- fluorine-terminated m-ZrO2(001) with a bridging F density of 7.5 nm⁻², surface Zr atom (bonded to 5 O and 2 F; 1.4 Å below the surface's top heavy atom; one of 4 alike): r²SCAN+rVV10 smallest bond length d(Zr–O) 1.97 Å, max. Zr-O bond distance 2.31 Å, smallest bond length d(Zr–F) 2.14 Å, max. Zr-F bond distance 2.15 Å